compound & symmetry & case & method & result \\
\hline
cubic ordered Ga$_{0.25}$Al$_{0.75}$Sb(100) surface & P-43m, No. 215 & - & r²SCAN+rVV10 & surface energy 1.01 J/m² \\
Sc4In2C & I4/mmm & (001) surface & r²SCAN & work function 3.19 eV \\